* Heusler Cu2InTi: r²SCAN resistivity rise at 300 K 0.36 % per K, resistivity at 77 K 3.1 μΩ cm, resistivity of 8nm wire along best of three axes at 300 K 29 μΩ cm, current weighted mean free path at 300 K 7.0 nm, Drude lifetime at 300 K 13 fs, electronic thermal conductivity by Wiedemann Franz at 300 K 40 W/(m K)
* Al4BaS7 (space group Pmn21): r²SCAN elastic constant (C44) 20.4 GPa, elastic constant (C55) 18.8 GPa, elastic constant (C66) 15.7 GPa
* Ga2Mg2S5 (space group P-3m1): r2SCAN+rVV10 mean phonon frequency (Mg) 243 cm-1, mean phonon frequency (Ga) 181 cm-1, mean phonon frequency (S) 253 cm-1
* tricesium bismuthide (space group Fm-3m), electron transport: r2SCAN + spin-orbit coupling (remark: The undoped crystal's own electrons and holes change the coefficient by 10 μV/K or more up to 10¹⁸ per cm³ at 900 K, and the second set's often at heavier doping and lower temperature too. Those values hang on the gap, and on giving electrons and holes the same relaxation time. r2SCAN usually makes a gap too narrow. HSE06 gives these bands a gap of 0.54 eV) highest power factor over relaxation time (300 K) 8.7 ×10¹⁰ W/(m K² s), highest power factor over relaxation time (600 K) 31 ×10¹⁰ W/(m K² s), highest power factor over relaxation time (900 K) 63 ×10¹⁰ W/(m K² s)
* Zr2Pd2InSb (space group I-42d), electrons: r2SCAN + spin-orbit coupling (remark: The undoped crystal's own electrons and holes change the coefficient by 10 μV/K or more up to 10¹⁸ per cm³ at 600 K and up to 10¹⁹ at 900 K, and the second set's often at heavier doping and lower temperature too. Those values hang on the gap, and on giving electrons and holes the same relaxation time. HSE06 gives these bands a gap of 0.63 eV) Seebeck coefficient at 300 K (doping 1e+18 per cm³) -564 μV/K, Seebeck coefficient at 300 K (doping 1e+19 per cm³) -367 μV/K, Seebeck coefficient at 300 K (doping 1e+20 per cm³) -178 μV/K, Seebeck coefficient at 300 K (doping 1e+21 per cm³) -44 μV/K
* AsIrO6Zn (space group P-31c), for T = 300 K: r²SCAN lattice thermal conductivity (a) 8.5 W/(m K), lattice thermal conductivity (b) 8.5 W/(m K), lattice thermal conductivity (c) 4.0 W/(m K)
* H2O8Se2Zn (space group P21/c): r²SCAN rms displacement along one axis at 298 K (Zn) 0.111 Å, rms displacement along one axis at 298 K (H) 0.185 Å, rms displacement along one axis at 298 K (Se) 0.103 Å, rms displacement along one axis at 298 K (O) 0.136 Å
* Cs2Hg3Sn2S8 (space group P-1), electrons: HSE06 + spin-orbit coupling Seebeck coefficient at 300 K (doping 1e+18 per cm³) -354 μV/K, Seebeck coefficient at 300 K (doping 1e+19 per cm³) -169 μV/K, Seebeck coefficient at 300 K (doping 1e+20 per cm³) -52 μV/K